First-principles data

NaCoF3 in Pnma, (001) surface, 10.7 Å film | hybrid DFT (HSE06) (remark: not the ground state) | surface formation energy 0.52 J/m2
La-Ni-Cu-Ga compound LaNiCuGa in R3m, no. 160, (11-20) surface, 4.2 Å slab | PET-OMat-S (machine-learned potential) | surface formation energy 1.13 J/m2
Hf-Zr-Au-In compound Hf3ZrAu4In2 in Amm2, no. 38 | DFT (r2SCAN) | V/N 20.0 Å³/atom
Y8SbAs3Te4 in R-3m, no. 166, neutral vacant tellurium site (site 1 of 2), 32-atom supercell, referenced to the pure elements | r2SCAN+SOC (remark: doubtful: it includes the strain energy of another functional's geometry) | defect formation enthalpy ΔHf 3.84 eV
(100) In4AlP2Sb3 surface in C2, no. 5, 9.7 Å slab | PBEsol+D3 | E_vac − E_VBM 4.22 eV
magnesium platinum silicide (Mg4PtSi2) in R-3m, no. 166, (11-20) surface, 6.6 Å slab | hybrid DFT (HSE06) | work function 3.97 eV
ordered NbW0.5Mo0.5 in F-43m, no. 216, neutral vacant niobium site (next to 4 Mo and 4 Nb), 32-atom supercell, referenced to the pure elements | PET-OMAD-S (machine-learned potential) | defect formation enthalpy ΔHf 3.15 eV
TiPt3S3Se5 in Cm | HSE06+D3(BJ) | computed largest energy gap near the Fermi level 0.201 eV | computed E_LUMO − E_HOMO 0.201 eV